First-principles data

Ti<sub>4</sub>PdIn<sub>5</sub> in P4/mmm, tetragonal was studied in r2SCAN meta-GGA, where its V<sub>zz</sub>(Pd) equals 5.67 ×10²¹ V/m², its EFG asymmetry parameter η at the Pd site equals 0.00, its absolute value of the nuclear quadrupole coupling constant of palladium equals 90.6 MHz and its highest nuclear quadrupole resonance frequency of palladium equals 27.2 MHz.
Nb<sub>2</sub>PdSn in P2<sub>1</sub>/m, monoclinic was studied in r2SCAN meta-GGA, where its intraband plasma frequency equals 4.17 eV, its root-mean-square Fermi velocity equals 4.68 ×10⁵ m/s, its bulk resistivity × electron mean free path equals 15.0 ×10⁻¹⁶ Ω m², its plasma frequency along the direction where it is lowest equals 2.47 eV, its maximum plasma energy ħω_p equals 5.12 eV and its figure of merit ρλ along the optimal transport axis equals 10.2 ×10⁻¹⁶ Ω m².
Ti<sub>4</sub>C<sub>2</sub>ON in R-3m, rhombohedral was studied in r2SCAN meta-GGA, where its ⟨q<sub>Bader</sub>⟩(Ti) equals 1.79 e, its ⟨q<sub>Bader</sub>⟩(C) equals -1.96 e, its ⟨q<sub>Bader</sub>⟩(O) equals -1.46 e and its ⟨q<sub>Bader</sub>⟩(N) equals -1.78 e.
Measurements on BeSe (F-43m) find a band gap of 4.0 eV. Measurements on BeSe (zincblende, F-43m) find a smallest direct gap of 5.5 eV (direct gap at zone centre). Within HSE06 hybrid DFT, wurtzite beryllium selenide is found to have a calculated minimum vertical gap between the valence and conduction bands of 4.98 eV, a calculated band gap with SOC of 3.96 eV and a calculated minimum vertical band gap in the presence of SOC of 4.82 eV.
SrCaGa<sub>2</sub>Al<sub>2</sub> in P-3m1, trigonal was studied in r2SCAN meta-GGA, where its bare conduction-electron plasma energy E<sub>p</sub> equals 2.53 eV, its lowest bare plasma energy over all polarisations equals 1.87 eV, its ħω of the lowest plasmon equals 12.16 eV, its Q<sub>LSP</sub> (−ε′/ε″) at 633 nm equals 0.11, its solar-weighted absorptance of an optically thick sample equals 50 % and its visible light transmission (VLT) through a 10 nm film equals 35 %.
As<sub>4</sub>Te<sub>3</sub> in R-3m, rhombohedral was studied in r2SCAN+rVV10, where its occupation n_4s per As atom equals 1.9, its occupied As 4s band center relative to the Fermi level equals -11.18 eV, its occupation n_4p per As atom equals 3.1, its occupied As 4p band center relative to the Fermi level equals -4.25 eV, its occupation n_5s per Te atom equals 1.9 and its occupied Te 5s band center relative to the Fermi level equals -11.72 eV.
Within r2SCAN shifted to the HSE06 gap+SOC, KHIBr in Pm, monoclinic is found to have a zero-frequency electronic refractive index of 1.70, an optical permittivity ε<sub>opt</sub> of 2.88, a real refractive index (589 nm) of 1.74, a Δn(λ → ∞) of 0.295, a refractive-index anisotropy at 589 nm of 0.341 and an Abbe coefficient of 23.
Within r2SCAN meta-GGA, BaPd4Pt in Cmmm is found to have a ρ × λ (worst axis) of 16.8 ×10⁻¹⁶ Ω m².